First-principles data

Within PET-OMat-S (machine-learned potential), CaAgZnSi2 in I-4m2, tetragonal ((001) in-plane biaxial strain of +1.5%) is found to have an average volume per atom of 19 Å3/atom.
Within PET-MAD-S 1.6 (machine-learned potential), CaZnIn in C2/m, monoclinic is found to have an average volume per atom of 24 Å3/atom.